Within one-shot HSE06 on r²SCAN+rVV10 orbitals and geometries, an M-phase (P21/c) HfO2 (001) film with 6 layers of metal ions and vacuum on both sides (2 × 1 lateral supercell, no passivation, Sc_Hf ×2 and V_O ×1 per 53 Å² cell, dopants in the outermost cation plane) (remark: the same calculation in r2SCAN+rVV10 missed its lab check) is found to have a segregation energy from the film's middle (negative if favorable) of -0.861 eV per Sc.